DFT results

Q: What does r2SCAN+D3(BJ) give for PtPdTe2S2 (space group Pm, no. 6) (-1.6% biaxial strain in the (001) plane)?
A: The longest S bond length in the first coordination shell is 2.586 Å and the ε_⊥ (normal to the (001) plane) is 0.620 %.